[DFT-r2SCAN] tetragonal Pt12AgSn3 in P4/mmm: interband ε2 (3 eV) = 16, interband ε2 (5 eV) = 6.3
[r2SCAN+U] AgBiCuO4 in Imma: nearest neighbours (Cu–O) = 1.99 Å, nearest neighbours (Bi–O) = 2.15 Å, nearest neighbours (Ag–O) = 2.25 Å
[r2SCAN+rVV10] triclinic BiN3S4Cl4 in P-1: energy above hull = 232 meV/atom, cohesive energy = 3.11 eV/atom, density = 3.04 g/cm³, formation energy with spin-orbit coupling = -0.199 eV/atom
[r2SCAN+U] Sr4GaMoO8 in Cmmm: distance to the next valence band of its spin = 1.37 eV
[r2SCAN+rVV10] BaAg2Bi2 in I4/mmm: nearest neighbours (Ag–Bi) = 2.90 Å, nearest neighbours (Ba–Bi) = 3.76 Å
[DFT-r2SCAN] Cs4(O2)6Cl in Im-3: site moments (O) = 0.16 μB
[DFT-r2SCAN] orthorhombic Ba (barium) in Fddd: field gradient Vzz (Ba) = -0.42 ×10²¹ V/m², field gradient's asymmetry (Ba) = 0.91, quadrupole coupling size (Ba) = 2.41 MHz, highest NQR line (Ba) = 1.36 MHz
[DFT-r2SCAN] orthorhombic LaYGaAl in Amm2: mean Bader basin volume (La) = 26.2 Å³, mean Bader basin volume (Y) = 20.0 Å³, mean Bader basin volume (Ga) = 33.2 Å³, mean Bader basin volume (Al) = 28.6 Å³
[r2SCAN+rVV10] orthorhombic La3AgN in Cmcm: plasma frequency = 2.73 eV, rms Fermi velocity = 2.87 ×10⁵ m/s, resistivity times mean free path = 20.1 ×10⁻¹⁶ Ω m², lowest plasma frequency = 2.28 eV, highest plasma frequency = 2.97 eV, resistivity times mean free path along best axis = 17.5 ×10⁻¹⁶ Ω m²
[r2SCAN+rVV10] C4H6O2N2 in Pc: energy above hull = 248 meV/atom, cohesive energy = 4.62 eV/atom, density = 1.49 g/cm³
[r2SCAN+rVV10] TiTeSe in P3m1: shear modulus = 21.6 GPa, Young's modulus = 53.2 GPa, Poisson ratio = 0.23, density = 5.68 g/cm³, hydrostatic bulk modulus = 29.3 GPa, universal anisotropy index = 1.9; vs measured: TiTeSe (CdI2 type, P-3m1): density = 5.79 g/cm³ (X-ray diffraction)
[DFT-r2SCAN] orthorhombic TiVB4 in Immm: absorption of a small sphere in water (400 to 700 nm) = 15 μm²/μm³, absorption of a small sphere in water (700 to 1350 nm) = 5.8 μm²/μm³
[DFT-r2SCAN] Y2Ni4GaSi3 in P-4m2: interband ε2 (0.5 eV) = 72, interband ε2 (0.75 eV) = 42, interband ε2 (1 eV) = 26, interband ε2 (1.25 eV) = 17, interband ε2 (1.5 eV) = 11, interband ε2 (2 eV) = 12
[DFT-r2SCAN] rhombohedral La6RuIr in R-3: calculated band gap = 0.00 eV
[DFT-r2SCAN] tetragonal Ti2VAlC in P4/mmm: electrons per atom (filled shells, Ti 3d) = 2.9, band centre from the Fermi level (filled shells, Ti 3d) = -2.22 eV, electrons per atom (filled shells, V 3d) = 3.8, band centre from the Fermi level (filled shells, V 3d) = -1.94 eV, electrons per atom (filled shells, Al 3p) = 2.6, band centre from the Fermi level (filled shells, Al 3p) = -2.49 eV
[DFT-r2SCAN] tetragonal Nb2MoIr in P4/mmm: unscreened plasma energy of free electrons = 5.81 eV, least unscreened plasma energy over polarisations = 5.54 eV, lowest plasmon = 11.81 eV, plasmonic quality −ε1/ε2 at 633 nm = 0.28, sunlight absorbed by an opaque piece = 35 %, daylight through a 10 nm film = 13 %
[DFT-r2SCAN] orthorhombic Nb2MnRh3 in Cmmm: states at the Fermi level = 0.54 per eV per atom
[r2SCAN+rVV10] cubic MnAl2Te4 in Fd-3m: mean spins with what they induce (Mn) = 5 μB
[DFT-HSE06] SrCaNiF6 in P-31c: calculated band gap = 6.62 eV
[DFT-r2SCAN] cubic ThAu2Hg in Fm-3m: reflectance (450 nm) = 37 %, reflectance (550 nm) = 44 %, reflectance (633 nm) = 68 %, reflectance (650 nm) = 71 %
[DFT-r2SCAN] Sr2AgAu6Ga in C2/m: interband ε2 (3 eV) = 5.9, interband ε2 (5 eV) = 4.5
[DFT-r2SCAN] tetragonal MgRhIr2B in P4/mmm: field gradient Vzz (B) = 0.36 ×10²¹ V/m², field gradient's asymmetry (B) = 0.00, quadrupole coupling size (B) = 0.356 MHz, highest NQR line (B) = 0.178 MHz
[r2SCAN+rVV10] C8H10BaN2O7 in C2/c: distance to the next valence band = 0.00 eV
[DFT-r2SCAN] tetragonal V5B2P in I4/mcm: shear modulus = 205 GPa, Young's modulus = 485 GPa, Poisson ratio = 0.18, density = 5.94 g/cm³, hydrostatic bulk modulus = 254 GPa, universal anisotropy index = 0.03
[DFT-r2SCAN] SrAuGa in Imm2: states at Fermi level with spin-orbit coupling = 0.51 per eV per atom
[r2SCAN+U] KBaMnO4 in Pnma: mean Bader basin volume (K) = 19.3 Å³, mean Bader basin volume (Ba) = 23.4 Å³, mean Bader basin volume (Mn) = 7.6 Å³, mean Bader basin volume (O) = 16.4 Å³
[DFT-r2SCAN] monoclinic PaNp2S3 in C2/m: volume = 21.8 Å³/atom
[DFT-r2SCAN] rhombohedral Ca5Pa3N8 in R-3m: volume = 15.3 Å³/atom
[DFT-r2SCAN] tetragonal Sc2IrGa5 in I4/mmm: states at the Fermi level per eV per atom of its element (Sc 3d) = 0.64, states at the Fermi level per eV per atom of its element (Ir 5d) = 0.65, states at the Fermi level per eV per atom of its element (Ga 4s) = 0.065, states at the Fermi level per eV per atom of its element (Ga 4p) = 0.18
[r2SCAN+rVV10] monoclinic CaIn4Bi2 in P21/c: calculated band gap = 0.00 eV
[DFT-r2SCAN] V12Pt3Al in Pmmm: states at the Fermi level = 0.96 per eV per atom
[DFT-r2SCAN] orthorhombic BaIr2Al3 in Cmcm: elastic constant (C11) = 138 GPa, elastic constant (C12) = 92.7 GPa, elastic constant (C13) = 49.4 GPa, elastic constant (C22) = 167 GPa, elastic constant (C23) = 85.8 GPa, elastic constant (C33) = 273 GPa